Calculated properties

* Al1 Pt9 Sn2 (P4/mmm), neutral vacancy on the Pt sublattice (site 3 of 4), simulation box of 24 atoms: LDA density of states within about 0.4 eV of the Fermi energy 0.448 states/eV per atom
* TiRu6Al5 (I4/mmm): SOGGA11 density of states within about 0.4 eV of the Fermi energy 0.711 states/eV per atom
* ordered Mo0.75W0.25 (Fm-3m): SG4 arithmetic mean of the Voigt and Reuss shear moduli 134.4 GPa, polycrystalline Young's modulus (Hill) 349.6 GPa, mixing enthalpy (reference states: Mo and W, both in space group Im-3m) -4.135 meV atom⁻¹, Poisson's ratio (Voigt–Reuss–Hill average) 0.300, longitudinal sound velocity v_l (polycrystalline) 6.098 km s⁻¹, transverse elastic wave velocity in the polycrystal 3.258 km s⁻¹
* Co1 Ni5 (Cmmm), (010) slab, 10.4 Å thin film: PBEsol+DMFT largest long-lived d-shell local moment in the paramagnetic state 1.328 Bohr magnetons, largest instantaneous d-electron local moment 1.758 Bohr magnetons, quasiparticle mass enhancement 1/Z 3.152
* YFeSi (P4/nmm): rev-vdW-DF2 (remark: doubtful: it includes the strain energy of another functional's geometry) formation enthalpy -0.68 eV/atom
* In3 Pd2 (P-3m1), substitutional Ca impurity at the In site (11-fold site), 1 out of 18: HSE12s density of states within about 0.4 eV of the Fermi energy 0.264 states/eV per atom
* Hf1 N5 Ti2 V2 (I4/mmm): LDA density of states within about 0.2 eV of the Fermi energy 0.558 states/eV per atom
* Au1 Si2 Y2 (P4/mbm), (100) slab, 10.2 Å thin film: PBEsol work function 3.14 eV
* ScTi2N2 (Immm), (010) surface, 8.2 Å film: LDA (remark: doubtful: it includes the strain energy of another functional's geometry) surface energy per unit area 2.10 J/m^2
* Ga3Al2P3Sb2 (Cm): DD-RSH-CAM calculated widest DOS gap near the Fermi level E_F 0.941 eV, calculated energy of the lowest unoccupied state relative to the highest occupied state 0.941 eV
* GaP (P42/mnm), (001) surface, 7.7 Å film: PBEsol+D3 (remark: doubtful: it includes the strain energy of another functional's geometry) surface energy per unit area 0.98 J/m^2 [measured: GaP (F-43m): surface energy = 2 J/m² (single crystal, (111) face, indentation bend fracture)]
* Cd1 S2 Sn1 (P4/mmm), substitutional In impurity at the Sn site, 1 out of 8: r²SCAN+rVV10 a-axis lattice constant 3.955 angstrom, c-axis lattice parameter 5.577 angstrom, avg. dopant–NN distance (6 neighbors) 2.740 angstrom, relative change in mean atomic volume -0.551 %